First-principles data

Formula & Space group & Case & Method & Remark & Result \\
\hline
RbKFe2Se4 & C2 & P substituting for Se (5-fold site), 1 in 16 & WC & - & net spin magnetisation per cell 0.998 Bohr magnetons; largest atomic spin magnetic moment 3.077 Bohr magnetons \\
ScSbO4 & I41md & neutral Sb vacancy, 24-atom cell & DFT-PBEsol & - & net spin magnetisation per cell 5 Bohr magnetons; largest atomic spin magnetic moment 0.906 Bohr magnetons \\
Zr$_{3}$SnO$_{8}$ & P$\bar{4}$3m & substitutional Bi impurity at the Sn site, substitution level 1/4 & AM05 & - & net spin magnetisation per cell 0.999 Bohr magnetons; largest atomic spin magnetic moment 0.164 Bohr magnetons \\
hexagonal Ga2S3 & P61 & Bi substituting for S (site 3 of 3), 1 in 18 & MS-PBEl & - & net spin magnetisation per cell 1 Bohr magnetons; largest atomic spin magnetic moment 0.363 Bohr magnetons \\
LiZnCl$_{3}$ & Cmc2$_{1}$ & substitutional Ga impurity at the Zn site, substitution level 1/6 & rVV10 & - & net spin magnetisation per cell 1 Bohr magnetons; largest atomic spin magnetic moment 0.289 Bohr magnetons \\
YMnPt$_{6}$ & P4/mmm & substitutional Cu impurity at the Pt site (next to 4 Mn and 8 Pt), substitution level 1/24 & DFT-HSE06 & doubtful & net spin magnetisation per cell 22.48 Bohr magnetons \\
Hf$_{3}$V$_{2}$Se$_{9}$Te & P3m1 & substitutional Nb impurity at the vanadium site (next to 6 Se), substitution level 1/6 & HSE03 & - & net spin magnetisation per cell 7.406 Bohr magnetons; largest atomic spin magnetic moment 1.858 Bohr magnetons \\
LiNbO$_{2}$ & P6$_{3}$/mmc & substitutional Fe impurity at the Nb site, substitution level 1/8 & DFT-r2SCAN & - & net spin magnetisation per cell 3 Bohr magnetons; largest atomic spin magnetic moment 3.278 Bohr magnetons \\
CuHgF5 & C2/m & Zn substituting for Cu, 1 in 4 & DFT-r2SCAN & doubtful: the moment doesn't fit the electron count, so bands are partly filled on this k-mesh & net spin magnetisation per cell 1.695 Bohr magnetons; largest atomic spin magnetic moment 1.104 Bohr magnetons \\
LaAuO$_{3}$ & P2$_{1}$/m & substitutional Mg impurity at the Au site, substitution level 1/6 & DFT-r2SCAN & - & net spin magnetisation per cell 1 Bohr magnetons; largest atomic spin magnetic moment 0.162 Bohr magnetons \\
RbHgTlCl6 & P312 & neutral Li interstitial, 27-atom cell & DFT-HSE06 & doubtful & net spin magnetisation per cell 1 Bohr magnetons \\
Cs2SeS2 & Cmc21 & As substituting for S, 1 in 12 & DFT-PBEsol & - & net spin magnetisation per cell 1 Bohr magnetons; largest atomic spin magnetic moment 0.260 Bohr magnetons \\
Ga$_{2}$Al$_{2}$NP$_{3}$ & P1 & neutral P vacancy (site 2 of 3), calculated in a cell of 32 atoms & DFT-r2SCAN & - & net spin magnetisation per cell 1 Bohr magnetons; largest atomic spin magnetic moment 0.105 Bohr magnetons \\
GeS2 & I-42d & Pd substituting for Ge, 1 in 10 & r2SCAN+rVV10 & - & net spin magnetisation per cell 2 Bohr magnetons; largest atomic spin magnetic moment 0.520 Bohr magnetons \\
NbBr2I2 & Immm & S substituting for I (site 1 of 2), 1 in 16 & rVV10 & - & net spin magnetisation per cell 1 Bohr magnetons; largest atomic spin magnetic moment 0.297 Bohr magnetons \\
ordered W$_{0.5}$Mo$_{0.5}$S$_{1.5}$Se$_{0.5}$ & P$\bar{3}$m1 & substitutional P impurity at the Se site, substitution level 1/6 & SCAN+rVV10 & doubtful & net spin magnetisation per cell 0.355 Bohr magnetons; largest atomic spin magnetic moment 0.068 Bohr magnetons \\
chalcopyrite MgSiAs$_{2}$ & - & substitutional Fe impurity at the Si site, substitution level 1/8 & DFT (LDA) & - & net spin magnetisation per cell 4 Bohr magnetons; largest atomic spin magnetic moment 3.218 Bohr magnetons \\
gahnite (ZnAl$_{2}$O$_{4}$) & - & substitutional Ag impurity at the Zn site, substitution level 1/8 & DFT-r2SCAN & - & net spin magnetisation per cell 1 Bohr magnetons; largest atomic spin magnetic moment 0.390 Bohr magnetons \\
zinc-blende InP & - & substitutional Ti impurity at the In site, substitution level 1/16 & DFT (LDA) & - & net spin magnetisation per cell 0.926 Bohr magnetons; largest atomic spin magnetic moment 0.782 Bohr magnetons \\
SrPdF$_{6}$ & R$\bar{3}$ & neutral Sr vacancy, calculated in a cell of 32 atoms & r2SCAN+D3(BJ)-ATM & - & net spin magnetisation per cell 2 Bohr magnetons; largest atomic spin magnetic moment 0.264 Bohr magnetons \\
In$_{5}$GaP$_{5}$As & Pmm2 & neutral P vacancy (site 1 of 5), calculated in a cell of 24 atoms & DFT-PBEsol & doubtful & net spin magnetisation per cell 0.481 Bohr magnetons; largest atomic spin magnetic moment 0.057 Bohr magnetons \\
CsRb$_{2}$YI$_{6}$ & R3 & neutral Rb vacancy (site 1 of 2), calculated in a cell of 30 atoms & DFT-PBEsol & - & net spin magnetisation per cell 0.999 Bohr magnetons; largest atomic spin magnetic moment 0.097 Bohr magnetons \\
Ti$_{7}$V$_{3}$Si$_{6}$ & P$\bar{6}$2m & substitutional Nb impurity at the vanadium site, substitution level 1/6 & DFT-PBEsol & doubtful & net spin magnetisation per cell 1.612 Bohr magnetons \\
gamma-GaSe & - & substitutional Ta impurity at the Se site (site 1 of 2), doped with 7.14% tantalum & PBEsol+SOC & - & net spin magnetisation per cell 0.986 Bohr magnetons; largest atomic spin magnetic moment 0.631 Bohr magnetons; largest orbital moment magnitude on any atom 0.617 Bohr magnetons \\